First-principles data

- CdZn7S5Se3 [P3m1, no. 156]: PBEsol formation enthalpy -0.72 eV atom⁻¹
- alpha-Ga4GeO8: HSE06 calculated electronic band gap 4.18 eV